Calculated properties

zinc-blende HgSe (F-43m) by optB88-vdW => theoretical band-gap energy 0.0 eV [measured: band gap = 0.0 eV (zero-gap material)]
HfZrO4 (Pmn21), -1.5% uniaxial strain along [100] by r²SCAN => theoretical band-gap energy 3.5 eV